DFT results

WGe₂ (I4/mmm, no. 139), Al incorporated on the Ge sublattice, 1-in-18 replacement
functional: revTPSS
remark: doubtful: it includes the strain energy of another functional's geometry
energy of substitution: -0.38 eV

IrO₂ (P4₂/mnm, no. 136), F incorporated on the O sublattice, 1-in-16 replacement
functional: SevenNet-0 (machine-learned potential)
energy of substitution: -0.35 eV